Computed values

At the DFT-r2SCAN level, LaCu7O12 [Im-3] shows an average linear thermal expansion coefficient at 100 K of 2.5 ×10⁻⁶ K⁻¹, an average linear thermal expansion coefficient at 200 K of 6.0 ×10⁻⁶ K⁻¹, an average linear thermal expansion coefficient at 300 K of 7.9 ×10⁻⁶ K⁻¹, an average linear thermal expansion coefficient at 400 K of 8.9 ×10⁻⁶ K⁻¹, an average linear thermal expansion coefficient at 500 K of 9.5 ×10⁻⁶ K⁻¹ and an average linear thermal expansion coefficient at 700 K of 10.0 ×10⁻⁶ K⁻¹.

At the DFT-r2SCAN level, baddeleyite-type TaON shows an average linear thermal expansion coefficient at 1000 K of 5.9 ×10⁻⁶ K⁻¹ and an average linear thermal expansion coefficient at 1300 K of 6.0 ×10⁻⁶ K⁻¹.

At the DFT-r2SCAN level, InAlN2 [Pna21] shows an average linear thermal expansion coefficient at 100 K of 0.6 ×10⁻⁶ K⁻¹, an average linear thermal expansion coefficient at 200 K of 2.2 ×10⁻⁶ K⁻¹, an average linear thermal expansion coefficient at 300 K of 3.6 ×10⁻⁶ K⁻¹, an average linear thermal expansion coefficient at 400 K of 4.5 ×10⁻⁶ K⁻¹, an average linear thermal expansion coefficient at 500 K of 5.0 ×10⁻⁶ K⁻¹ and an average linear thermal expansion coefficient at 700 K of 5.5 ×10⁻⁶ K⁻¹.

According to DFT-r2SCAN, IrAl3 [P63/mmc] has an average linear thermal expansion coefficient at 1000 K of 9.6 ×10⁻⁶ K⁻¹ and an average linear thermal expansion coefficient at 1300 K of 9.6 ×10⁻⁶ K⁻¹.

At the r²SCAN+U level, GdTiO3 [Pnma] shows an average linear thermal expansion coefficient at 1000 K of 10.6 ×10⁻⁶ K⁻¹.

At the DFT-r2SCAN level, Ti8ON7 [Fm-3m] shows an average linear thermal expansion coefficient at 100 K of 2.0 ×10⁻⁶ K⁻¹, an average linear thermal expansion coefficient at 200 K of 4.9 ×10⁻⁶ K⁻¹, an average linear thermal expansion coefficient at 300 K of 6.5 ×10⁻⁶ K⁻¹, an average linear thermal expansion coefficient at 400 K of 7.4 ×10⁻⁶ K⁻¹, an average linear thermal expansion coefficient at 500 K of 7.9 ×10⁻⁶ K⁻¹ and an average linear thermal expansion coefficient at 700 K of 8.3 ×10⁻⁶ K⁻¹.

At the DFT-r2SCAN level, Ag2ZnSiS4 [Pc] shows an average linear thermal expansion coefficient at 100 K of 4.8 ×10⁻⁶ K⁻¹, an average linear thermal expansion coefficient at 200 K of 8.1 ×10⁻⁶ K⁻¹, an average linear thermal expansion coefficient at 300 K of 9.3 ×10⁻⁶ K⁻¹, an average linear thermal expansion coefficient at 400 K of 9.8 ×10⁻⁶ K⁻¹, an average linear thermal expansion coefficient at 500 K of 10.0 ×10⁻⁶ K⁻¹ and an average linear thermal expansion coefficient at 700 K of 10.3 ×10⁻⁶ K⁻¹.

At the r²SCAN+U level, spinel MnGa2O4 shows an average linear thermal expansion coefficient at 100 K of 1.7 ×10⁻⁶ K⁻¹, an average linear thermal expansion coefficient at 200 K of 4.9 ×10⁻⁶ K⁻¹, an average linear thermal expansion coefficient at 300 K of 6.7 ×10⁻⁶ K⁻¹, an average linear thermal expansion coefficient at 400 K of 7.5 ×10⁻⁶ K⁻¹, an average linear thermal expansion coefficient at 500 K of 8.0 ×10⁻⁶ K⁻¹ and an average linear thermal expansion coefficient at 700 K of 8.5 ×10⁻⁶ K⁻¹.

At the DFT-r2SCAN level, Ta3SiC [Cmcm] shows an average linear thermal expansion coefficient at 1000 K of 6.7 ×10⁻⁶ K⁻¹ and an average linear thermal expansion coefficient at 1300 K of 6.8 ×10⁻⁶ K⁻¹.

At the r²SCAN+rVV10 level, MgZnSe2 [P-4m2] shows an average linear thermal expansion coefficient at 1000 K of 7.1 ×10⁻⁶ K⁻¹ and an average linear thermal expansion coefficient at 1300 K of 7.1 ×10⁻⁶ K⁻¹.

At the DFT-r2SCAN level, Cu3AsS4 [I-42m] shows an average linear thermal expansion coefficient at 1000 K of 14.6 ×10⁻⁶ K⁻¹.

At the DFT-r2SCAN level, tetragonal double perovskite Sr2GaSbO6 shows an average linear thermal expansion coefficient at 100 K of 4.9 ×10⁻⁶ K⁻¹, an average linear thermal expansion coefficient at 200 K of 8.1 ×10⁻⁶ K⁻¹, an average linear thermal expansion coefficient at 300 K of 9.7 ×10⁻⁶ K⁻¹, an average linear thermal expansion coefficient at 400 K of 10.5 ×10⁻⁶ K⁻¹, an average linear thermal expansion coefficient at 500 K of 11.0 ×10⁻⁶ K⁻¹ and an average linear thermal expansion coefficient at 700 K of 11.4 ×10⁻⁶ K⁻¹.

At the DFT-r2SCAN level, calcium ferrite-type SrIn2O4 shows an average linear thermal expansion coefficient at 1000 K of 10.9 ×10⁻⁶ K⁻¹ and an average linear thermal expansion coefficient at 1300 K of 11.0 ×10⁻⁶ K⁻¹.

According to DFT-r2SCAN, kesterite Cu2ZnGeS4 [I-4] has an average linear thermal expansion coefficient at 1000 K of 11.3 ×10⁻⁶ K⁻¹ and an average linear thermal expansion coefficient at 1300 K of 11.4 ×10⁻⁶ K⁻¹.

At the DFT-r2SCAN level, Sc5Pd4Si6 [Immm] shows an average linear thermal expansion coefficient at 1000 K of 11.4 ×10⁻⁶ K⁻¹ and an average linear thermal expansion coefficient at 1300 K of 11.5 ×10⁻⁶ K⁻¹.

According to r²SCAN+rVV10, In7AlP8 [F-43m] has an average linear thermal expansion coefficient at 100 K of 0.8 ×10⁻⁶ K⁻¹, an average linear thermal expansion coefficient at 200 K of 3.4 ×10⁻⁶ K⁻¹, an average linear thermal expansion coefficient at 300 K of 4.4 ×10⁻⁶ K⁻¹, an average linear thermal expansion coefficient at 400 K of 4.8 ×10⁻⁶ K⁻¹, an average linear thermal expansion coefficient at 500 K of 5.0 ×10⁻⁶ K⁻¹ and an average linear thermal expansion coefficient at 700 K of 5.2 ×10⁻⁶ K⁻¹.